- Ca2V3O8 (space group C2/m): N12 net magnetic moment μ 0.23 μB per atom
- FeCoPd6 (space group P4/mmm): GGA-PBEsol net magnetic moment μ 0.90 μB per atom
- Zr2Ti2CrN5 (space group Cm), spins parallel: r²SCAN net magnetic moment μ 0.25 μB per atom
- CaRuPb2O6 (space group R-3), +4.5% uniaxial strain along [1-100], other dimensions held: r²SCAN net magnetic moment μ 0.20 μB per atom
- Co7Ir (space group I4/mmm): TM net magnetic moment μ 1.71 μB per atom
- RuAu7 (space group I4/mmm): GGA-PBEsol net magnetic moment μ 0.00 μB per atom
- Nb2MoReS8 (space group P3m1): HSE06 net magnetic moment μ 0.19 μB per atom
- ScCo2Ga (space group Cmcm), on the lattice of ScPt2Ga: HSE12s net magnetic moment μ 0.77 μB per atom; vs measured: unstrained ScCo2Ga (Fm-3m): saturation moment per atom = 0.125 μB (at 4.2 or 5 K)